Calculated properties

HSE06-D3(BJ)//r2SCAN+rVV10 predicts that tricarbonyl(trimethylenemethane)ruthenium adsorbed on a full inhibitor layer of trimethoxy(phenyl)silane (bound by SiPh(OMe)3 + H* → SiC8H11O2* + CH4O; 2.1 per nm²) on a-SiO2 with an OH site density of 4.1 sites/nm² (1.45 nm² cell) (remark: not checked against measurements; one patch of a glass that a learned potential made; the slab has a lower form) has a molecular adsorption energy (negative if bound) of -0.69 eV.